Compound & Symmetry & System & Method & Surface energy [J/m²] \\
\hline
Cs1 Se3 Te1 & P2$_1$/c & (001) slab & r²SCAN+rVV10 & 0.27 \\
cerium rhodium aluminum silicide (CeRhAl$_4$Si$_2$) & P4/mmm & (102) slab & r2SCAN meta-GGA & 1.09 \\
scandium gallium phosphide (Sc$_2$GaP) & Cmcm & (111) slab & r2SCAN meta-GGA & 1.02 \\
silver zinc gallium selenide (AgZnGaSe$_3$) & Cm & (001) slab & r²SCAN+rVV10 & 0.55 \\
hafnium titanium nitride (HfTi$_3$N) & Pm & (11$\bar{1}$) slab & r2SCAN meta-GGA & 2.07 \\
Sc$_2$RuIr intermetallic & Fm$\bar{3}$m & (110) slab & r2SCAN meta-GGA & 2.18 \\
iron aluminum silicide (Fe$_3$Al$_2$Si$_3$) & P$\bar{1}$ & (010) slab, no spin & r2SCAN meta-GGA & 2.00 \\
molybdenum germanide (Mo$_5$Ge$_3$) & I4/mcm & (101) slab & r2SCAN meta-GGA & 1.83 \\